Relaxed structures from a DFT study of Be on Ga's site at the Sb core of the 30° Shockley partial in GaSb (F-43m)

They can include metastable forms and reference structures, such as a clean host or a free molecule. Learned potentials proposed many of the starting structures, and made any amorphous part.

The defect in the dipole's cell (BeGa287Sb288, charge -1), relaxed in r2SCAN:
576
Lattice="23.1983 -21.2788 1.0439 21.9976 21.2788 -0.9209 0 0 17.3492" pbc="T T T"
Sb 13.516 10.174 -0.388
Ga 31.075 11.073 -0.311
Sb 18.601 6.633 -0.197
Sb 26.128 6.623 -0.164
Ga 21.11 7.509 -0.162
Ga 28.622 7.506 -0.221
Sb 21.085 10.165 -0.176
Sb 28.593 10.158 -0.225
Ga 23.592 11.047 -0.17
Ga 16.041 11.05 -0.248
Sb 16.071 13.716 -0.219
Ga 26.096 14.59 -0.162
Sb 23.704 3.083 -0.078
Ga 18.657 3.978 -0.125
Ga 26.197 3.97 -0.106
Sb 23.595 13.703 -0.132
Ga 18.594 14.595 -0.143
Sb 26.126 17.245 -0.084
Sb 18.661 17.254 -0.055
Ga 21.184 18.154 -0.026
Ga 16.399 0.429 0.067
Ga 23.82 0.43 0.051
Ga 14.03 -3.074 0.312
Ga 29.063 -3.097 0.264
Sb 13.94 -0.415 0.301
Sb 31.693 -7.505 0.433
Sb 34.227 -3.877 0.433
Ga 11.612 -6.808 0.505
Ga 34.211 -6.564 0.535
Sb 11.637 -4.199 0.522
Sb 9.083 -7.575 0.643
Ga 6.615 -3.127 0.773
Ga 36.774 -3.036 0.929
Sb 6.676 -0.455 0.946
Ga 4.239 0.475 1.052
Sb 44.601 -0.458 1.182
Ga 42.126 0.448 1.246
Sb 4.577 3.119 1.307
Sb 36.936 -0.389 1.406
Ga 7.138 3.975 1.381
Sb 7.188 6.641 1.482
Ga 37.318 4.059 1.622
Sb 37.355 6.697 1.658
Ga 9.727 7.492 1.692
Sb 12.364 2.87 1.845
Sb 34.832 3.222 1.826
Ga 32.36 7.568 1.799
Sb 32.342 10.206 1.827
Ga 12.257 11.095 1.753
Ga 14.807 3.938 1.945
Sb 14.8 6.608 1.861
Sb 29.886 6.636 1.937
Sb 17.307 10.166 1.934
Sb 10.502 -0.612 2.023
Ga 29.945 3.98 2.005
Sb 22.371 6.624 2.015
Ga 17.314 7.502 1.955
Ga 24.872 7.505 2.006
Sb 24.844 10.159 1.994
Ga 19.822 11.048 1.99
Ga 27.342 11.043 1.952
Sb 19.84 13.708 2.029
Sb 27.339 13.695 1.985
Ga 22.351 14.595 2.048
Sb 32.519 -0.435 2.131
Sb 19.935 3.089 2.066
Sb 27.461 3.088 2.065
Ga 22.435 3.969 2.077
Sb 22.405 17.253 2.136
Ga 24.913 18.151 2.113
Sb 25.126 -0.455 2.21
Be 12.694 0.424 2.244
Ga 20.08 0.439 2.243
Ga 27.618 0.433 2.167
Ga 22.771 -17.266 2.349
Sb 17.594 -0.444 2.288
Sb 20.266 -18.165 2.382
Sb 22.836 -14.61 2.43
Ga 25.349 -13.727 2.442
Ga 22.828 -6.64 2.44
Sb 22.766 -3.987 2.37
Ga 17.739 -3.095 2.395
Ga 25.268 -3.107 2.374
Ga 17.849 -13.703 2.495
Sb 17.852 -11.054 2.52
Sb 25.37 -11.068 2.473
Ga 20.351 -10.173 2.473
Ga 27.887 -10.19 2.521
Sb 20.326 -7.521 2.456
Sb 27.877 -7.53 2.493
Ga 15.311 -6.644 2.536
Sb 15.258 -3.994 2.481
Sb 30.352 -3.98 2.477
Ga 32.861 -3.053 2.529
Ga 30.393 -6.641 2.575
Ga 10.345 -3.199 2.611
Sb 32.944 -11.104 2.685
Ga 12.849 -10.213 2.662
Sb 12.835 -7.573 2.695
Sb 35.478 -7.503 2.739
Ga 34.81 0.708 2.66
Ga 7.834 -6.697 2.828
Sb 7.86 -4.055 2.885
Ga 38.011 -6.654 2.982
Ga 8.195 0.425 2.98
Sb 38.066 -3.992 3.071
Ga 40.616 -3.126 3.167
Sb 3.058 -0.459 3.219
Ga 0.585 0.455 3.286
Sb 40.892 -0.47 3.4
Ga 38.425 0.396 3.503
Sb 8.449 3.054 3.532
Sb 38.54 3.088 3.734
Ga 36.112 7.564 3.847
Ga 11.031 3.858 3.882
Sb 11.003 6.555 3.887
Sb 13.518 10.175 3.949
Ga 33.625 4.173 3.986
Sb 33.59 6.78 3.98
Ga 13.514 7.494 4
Ga 31.093 11.061 4.021
Sb 16.137 3.077 4.148
Sb 18.592 6.623 4.139
Ga 28.633 7.519 4.111
Sb 28.599 10.17 4.109
Ga 16.038 11.059 4.089
Sb 16.061 13.726 4.123
Sb 31.208 3.092 4.157
Ga 18.646 3.965 4.212
Ga 26.199 3.969 4.229
Sb 26.139 6.625 4.17
Ga 21.103 7.505 4.174
Sb 21.085 10.163 4.159
Ga 23.592 11.049 4.166
Sb 23.606 13.707 4.202
Ga 18.585 14.597 4.2
Ga 26.111 14.597 4.171
Sb 26.165 17.256 4.248
Ga 31.274 0.41 4.31
Sb 23.709 3.086 4.255
Sb 18.641 17.255 4.297
Ga 21.162 18.152 4.318
Sb 21.386 -0.45 4.395
Sb 28.804 -0.456 4.391
Sb 13.697 -0.435 4.385
Ga 16.22 0.424 4.411
Ga 23.871 0.434 4.372
Sb 24.004 -18.16 4.511
Ga 26.529 -17.265 4.526
Ga 21.502 -3.102 4.528
Ga 19.024 -17.269 4.571
Sb 19.085 -14.611 4.644
Sb 26.6 -14.607 4.614
Ga 21.586 -13.723 4.607
Sb 21.599 -11.066 4.639
Ga 24.107 -10.184 4.638
Sb 24.087 -7.528 4.619
Ga 26.598 -6.652 4.646
Ga 19.073 -6.639 4.626
Sb 19.011 -3.988 4.559
Sb 26.541 -3.996 4.567
Ga 13.999 -3.059 4.632
Ga 29.047 -3.101 4.608
Ga 29.127 -13.731 4.681
Sb 29.159 -11.065 4.704
Ga 16.604 -10.173 4.7
Sb 16.579 -7.525 4.688
Sb 14.119 -11.082 4.795
Ga 31.686 -10.183 4.826
Sb 31.699 -7.505 4.77
Ga 11.548 -6.636 4.846
Sb 34.246 -3.88 4.768
Ga 34.219 -6.566 4.868
Sb 11.526 -3.97 4.851
Sb 9.075 -7.571 4.978
Ga 6.677 -3.135 5.099
Ga 36.817 -3.079 5.245
Sb 6.938 -0.471 5.194
Ga 34.899 0.702 5.174
Ga 4.436 0.45 5.331
Sb 44.515 -0.458 5.553
Ga 42.037 0.45 5.634
Sb 4.604 3.109 5.632
Sb 37.184 -0.46 5.689
Ga 7.151 3.972 5.688
Sb 7.197 6.638 5.804
Ga 37.345 4.063 5.919
Sb 37.365 6.701 5.992
Ga 9.733 7.486 6.015
Sb 34.875 3.201 6.075
Ga 12.257 11.096 6.089
Sb 12.319 3.013 6.18
Sb 14.797 6.612 6.202
Ga 32.353 7.579 6.183
Sb 32.34 10.214 6.186
Ga 14.84 3.941 6.283
Ga 29.936 3.985 6.304
Sb 22.373 6.623 6.348
Sb 29.879 6.641 6.276
Ga 17.315 7.503 6.291
Ga 24.874 7.502 6.337
Sb 17.307 10.166 6.267
Sb 24.84 10.155 6.33
Ga 19.824 11.045 6.325
Ga 27.339 11.034 6.29
Sb 27.328 13.684 6.329
Sb 32.745 -0.377 6.411
Sb 19.939 3.089 6.398
Sb 27.453 3.088 6.406
Ga 22.439 3.968 6.412
Sb 19.846 13.704 6.361
Ga 22.357 14.595 6.379
Ga 24.924 18.158 6.434
Sb 17.615 -0.453 6.538
Ga 20.099 0.438 6.53
Sb 22.416 17.253 6.461
Sb 25.091 -0.458 6.577
Ga 27.569 0.433 6.55
Sb 20.25 -18.163 6.726
Ga 22.76 -17.265 6.692
Sb 22.762 -3.989 6.712
Ga 17.746 -3.101 6.716
Ga 25.263 -3.11 6.715
Ga 12.6 0.391 6.691
Sb 22.83 -14.608 6.77
Ga 17.856 -13.7 6.827
Ga 25.342 -13.719 6.781
Sb 25.371 -11.06 6.811
Ga 20.352 -10.172 6.814
Sb 20.324 -7.521 6.799
Sb 27.887 -7.519 6.83
Ga 22.825 -6.642 6.782
Sb 15.262 -3.992 6.782
Sb 30.375 -3.958 6.808
Sb 17.854 -11.051 6.861
Ga 27.89 -10.181 6.86
Ga 15.315 -6.645 6.854
Ga 30.407 -6.625 6.908
Ga 32.89 -3.014 6.851
Sb 32.947 -11.108 7.019
Ga 12.85 -10.216 6.962
Sb 12.837 -7.577 6.956
Sb 35.473 -7.502 7.081
Ga 10.313 -3.254 7.13
Ga 7.821 -6.72 7.17
Ga 38.003 -6.65 7.333
Sb 7.822 -4.082 7.258
Sb 38.046 -3.985 7.439
Ga 40.591 -3.114 7.519
Sb 3.117 -0.451 7.476
Ga 7.951 0.469 7.492
Ga 0.64 0.456 7.562
Sb 10.311 -0.662 7.737
Sb 40.77 -0.45 7.797
Ga 38.283 0.486 7.942
Sb 8.401 3.085 7.887
Sb 38.512 3.145 8.086
Sb 10.988 6.573 8.234
Ga 36.109 7.57 8.181
Ga 10.989 3.884 8.268
Ga 33.64 4.011 8.297
Sb 33.625 6.668 8.305
Ga 13.511 7.497 8.34
Sb 13.517 10.177 8.286
Sb 28.592 10.156 8.448
Ga 16.043 11.052 8.425
Ga 31.075 11.07 8.362
Sb 16.166 3.083 8.492
Sb 31.174 3.121 8.483
Ga 18.666 3.979 8.547
Sb 18.602 6.635 8.476
Sb 26.127 6.623 8.51
Ga 21.112 7.51 8.511
Ga 28.622 7.505 8.453
Sb 21.086 10.166 8.498
Ga 23.592 11.046 8.504
Sb 16.071 13.717 8.455
Sb 23.594 13.703 8.542
Ga 18.595 14.596 8.531
Ga 26.095 14.589 8.511
Ga 31.402 0.477 8.555
Sb 23.703 3.083 8.595
Ga 26.196 3.969 8.568
Sb 26.124 17.245 8.59
Sb 18.661 17.255 8.62
Ga 21.184 18.154 8.648
Sb 21.326 -0.451 8.74
Sb 28.909 -0.447 8.689
Ga 16.456 0.443 8.727
Ga 23.817 0.429 8.723
Sb 24.016 -18.161 8.839
Sb 14.011 -0.479 8.805
Ga 19.02 -17.264 8.917
Ga 26.539 -17.267 8.85
Sb 26.605 -14.609 8.942
Ga 21.583 -13.721 8.948
Sb 18.996 -3.985 8.897
Sb 26.552 -3.987 8.902
Ga 21.489 -3.102 8.866
Ga 29.063 -3.097 8.939
Sb 19.08 -14.606 8.986
Ga 29.134 -13.74 9.01
Sb 21.603 -11.064 8.977
Sb 29.161 -11.072 9.038
Ga 16.592 -10.175 9.037
Ga 24.11 -10.181 8.977
Sb 16.561 -7.523 9.025
Sb 24.095 -7.524 8.956
Ga 19.058 -6.638 8.965
Ga 26.607 -6.644 8.982
Ga 14.04 -3.138 8.973
Sb 14.095 -11.06 9.133
Sb 31.693 -7.507 9.108
Sb 34.227 -3.877 9.108
Ga 31.686 -10.187 9.16
Ga 11.611 -6.821 9.175
Ga 34.211 -6.565 9.209
Sb 11.629 -4.209 9.179
Sb 9.08 -7.578 9.315
Ga 6.614 -3.131 9.445
Ga 36.775 -3.036 9.604
Sb 6.659 -0.453 9.606
Ga 4.223 0.478 9.72
Sb 44.603 -0.457 9.855
Ga 42.127 0.447 9.921
Sb 4.574 3.12 9.981
Sb 36.937 -0.389 10.081
Ga 7.133 3.982 10.051
Sb 7.185 6.646 10.155
Ga 37.318 4.059 10.297
Sb 37.355 6.698 10.333
Ga 9.723 7.493 10.368
Ga 12.258 11.094 10.428
Sb 12.362 3.04 10.511
Sb 34.832 3.222 10.5
Sb 14.811 6.631 10.537
Ga 32.36 7.567 10.473
Sb 32.341 10.206 10.502
Ga 14.868 3.969 10.623
Sb 29.886 6.636 10.612
Ga 17.328 7.514 10.63
Sb 17.311 10.175 10.608
Ga 27.341 11.039 10.626
Sb 10.374 -0.674 10.669
Sb 19.938 3.09 10.741
Sb 27.46 3.087 10.74
Ga 29.944 3.98 10.679
Sb 22.371 6.624 10.689
Ga 24.873 7.504 10.68
Sb 24.842 10.158 10.669
Ga 19.827 11.052 10.664
Sb 19.842 13.711 10.703
Sb 27.334 13.689 10.66
Ga 22.352 14.596 10.722
Sb 32.519 -0.435 10.806
Ga 27.615 0.433 10.842
Ga 22.438 3.969 10.752
Sb 22.405 17.254 10.81
Ga 24.913 18.152 10.788
Sb 25.122 -0.455 10.885
Ga 12.745 0.432 10.936
Ga 20.089 0.44 10.915
Ga 22.771 -17.266 11.024
Sb 22.765 -3.986 11.044
Ga 25.267 -3.107 11.048
Sb 17.604 -0.449 10.961
Sb 20.266 -18.165 11.057
Sb 22.836 -14.61 11.105
Ga 25.349 -13.727 11.116
Sb 25.371 -11.068 11.148
Ga 20.351 -10.173 11.148
Sb 20.325 -7.521 11.13
Ga 22.827 -6.64 11.114
Ga 17.75 -3.101 11.069
Ga 17.849 -13.701 11.169
Sb 17.85 -11.051 11.195
Ga 27.887 -10.19 11.195
Sb 27.878 -7.53 11.168
Ga 15.313 -6.653 11.21
Sb 15.268 -4.001 11.156
Sb 30.352 -3.981 11.152
Ga 32.861 -3.053 11.204
Ga 12.849 -10.214 11.337
Ga 30.394 -6.643 11.25
Ga 10.343 -3.261 11.289
Ga 34.81 0.708 11.334
Sb 32.944 -11.103 11.361
Sb 12.834 -7.573 11.369
Sb 35.478 -7.503 11.414
Ga 7.828 -6.711 11.502
Sb 7.846 -4.069 11.561
Ga 38.011 -6.654 11.657
Sb 38.067 -3.992 11.745
Ga 8.119 0.448 11.668
Ga 40.616 -3.126 11.842
Sb 3.058 -0.459 11.895
Ga 0.585 0.455 11.961
Sb 40.893 -0.47 12.075
Ga 38.426 0.396 12.178
Sb 8.441 3.065 12.209
Sb 38.541 3.088 12.408
Ga 36.111 7.565 12.522
Ga 11.012 3.873 12.614
Sb 10.998 6.567 12.571
Sb 13.518 10.177 12.626
Ga 33.625 4.173 12.661
Sb 33.589 6.781 12.655
Ga 13.517 7.495 12.682
Ga 31.094 11.059 12.697
Sb 16.147 3.088 12.839
Sb 31.207 3.093 12.832
Sb 18.596 6.628 12.817
Sb 26.139 6.624 12.846
Ga 28.633 7.519 12.786
Sb 21.086 10.165 12.835
Sb 28.598 10.169 12.785
Ga 23.593 11.049 12.842
Ga 16.039 11.059 12.766
Sb 16.06 13.727 12.798
Ga 26.11 14.596 12.848
Sb 23.709 3.086 12.931
Ga 18.66 3.97 12.89
Ga 26.2 3.969 12.904
Ga 21.107 7.507 12.851
Sb 23.605 13.707 12.878
Ga 18.585 14.597 12.876
Sb 26.162 17.255 12.924
Ga 23.868 0.434 13.049
Ga 31.274 0.41 12.984
Sb 18.642 17.256 12.972
Ga 21.162 18.153 12.994
Sb 28.803 -0.456 13.065
Sb 21.381 -0.449 13.076
Ga 16.289 0.441 13.103
Sb 24.005 -18.161 13.186
Ga 19.024 -17.269 13.245
Ga 26.529 -17.264 13.203
Sb 19.013 -3.989 13.237
Sb 26.54 -3.996 13.241
Ga 21.503 -3.102 13.204
Sb 13.789 -0.469 13.235
Sb 19.084 -14.61 13.318
Sb 26.6 -14.607 13.29
Ga 21.586 -13.723 13.282
Sb 21.599 -11.065 13.313
Ga 24.107 -10.184 13.312
Sb 24.087 -7.528 13.293
Ga 26.598 -6.652 13.321
Ga 19.073 -6.64 13.301
Ga 14.012 -3.116 13.324
Ga 29.047 -3.101 13.282
Ga 29.127 -13.731 13.359
Sb 29.16 -11.065 13.379
Ga 16.603 -10.171 13.377
Sb 16.577 -7.522 13.369
Sb 31.699 -7.506 13.445
Sb 34.247 -3.88 13.442
Sb 14.119 -11.081 13.471
Ga 31.687 -10.186 13.504
Ga 11.549 -6.641 13.524
Ga 34.22 -6.567 13.544
Sb 11.523 -3.973 13.542
Sb 9.075 -7.573 13.654
Ga 6.675 -3.142 13.78
Ga 34.899 0.702 13.848
Ga 36.817 -3.079 13.92
Sb 6.928 -0.477 13.891
Ga 4.428 0.45 14.014
Sb 44.517 -0.457 14.23
Ga 42.038 0.45 14.31
Sb 4.605 3.108 14.309
Sb 37.183 -0.46 14.364
Ga 7.153 3.971 14.38
Sb 7.198 6.638 14.482
Ga 37.345 4.063 14.593
Sb 34.875 3.201 14.749
Sb 37.364 6.701 14.667
Ga 9.734 7.484 14.708
Ga 12.257 11.095 14.767
Sb 12.32 3.014 14.882
Sb 14.797 6.612 14.883
Ga 32.353 7.579 14.858
Sb 17.307 10.166 14.943
Sb 32.34 10.215 14.862
Ga 14.842 3.942 14.978
Ga 29.936 3.985 14.979
Sb 22.373 6.623 15.025
Sb 29.879 6.641 14.951
Ga 17.315 7.503 14.969
Ga 24.874 7.502 15.013
Sb 24.841 10.156 15.006
Ga 19.825 11.045 15.001
Ga 27.339 11.035 14.966
Sb 19.846 13.705 15.036
Sb 27.329 13.684 15.005
Sb 32.745 -0.378 15.085
Sb 19.941 3.09 15.079
Sb 27.453 3.088 15.081
Ga 22.44 3.969 15.089
Ga 22.357 14.595 15.055
Sb 22.415 17.253 15.136
Ga 24.924 18.158 15.112
Sb 17.62 -0.453 15.248
Ga 20.102 0.439 15.219
Ga 27.569 0.433 15.225
Sb 25.091 -0.458 15.252
Sb 20.25 -18.163 15.4
Ga 22.76 -17.265 15.367
Sb 22.83 -14.608 15.445
Sb 22.762 -3.988 15.388
Ga 17.747 -3.103 15.394
Ga 25.263 -3.11 15.39
Ga 17.856 -13.7 15.501
Ga 25.343 -13.719 15.457
Sb 17.854 -11.051 15.536
Sb 25.371 -11.061 15.485
Ga 20.352 -10.172 15.488
Ga 27.89 -10.181 15.536
Sb 20.324 -7.52 15.475
Sb 27.887 -7.519 15.504
Ga 15.316 -6.643 15.541
Ga 22.825 -6.642 15.456
Sb 15.264 -3.99 15.492
Sb 30.375 -3.958 15.482
Ga 32.89 -3.014 15.526
Ga 12.6 0.412 15.489
Ga 12.849 -10.214 15.638
Sb 12.838 -7.575 15.637
Ga 30.407 -6.625 15.583
Sb 32.947 -11.11 15.7
Sb 35.472 -7.502 15.756
Ga 7.823 -6.72 15.848
Ga 10.315 -3.246 15.829
Sb 7.825 -4.083 15.937
Ga 38.002 -6.65 16.009
Sb 38.046 -3.985 16.113
Ga 40.59 -3.114 16.194
Sb 3.119 -0.452 16.16
Ga 0.642 0.455 16.24
Ga 7.955 0.475 16.182
Sb 10.306 -0.66 16.448
Sb 40.769 -0.45 16.471
Ga 38.282 0.486 16.617
Sb 8.418 3.086 16.569
Sb 38.512 3.145 16.76
Sb 10.99 6.553 16.918
Ga 36.109 7.57 16.856
Ga 11.02 3.857 17.013
Ga 33.64 4.011 16.972
Sb 33.625 6.668 16.98
Ga 13.505 7.493 17.022
Ga 31.402 0.478 17.229
Sb 16.161 3.078 17.18
Sb 31.174 3.121 17.158
Sb 21.331 -0.451 17.424
Sb 28.91 -0.447 17.363
Sb 24.016 -18.161 17.514
Ga 26.54 -17.267 17.528
Ga 21.488 -3.102 17.542
Ga 19.02 -17.265 17.591
Sb 26.606 -14.609 17.618
Ga 21.583 -13.721 17.623
Sb 24.095 -7.524 17.63
Ga 19.058 -6.637 17.641
Sb 18.995 -3.984 17.578
Sb 26.552 -3.987 17.576
Sb 19.08 -14.607 17.659
Ga 29.135 -13.742 17.69
Sb 21.603 -11.064 17.652
Sb 29.161 -11.073 17.714
Ga 16.592 -10.177 17.713
Ga 24.11 -10.181 17.652
Sb 16.563 -7.526 17.707
Ga 26.606 -6.644 17.656
Sb 14.095 -11.06 17.808
Ga 31.685 -10.185 17.837
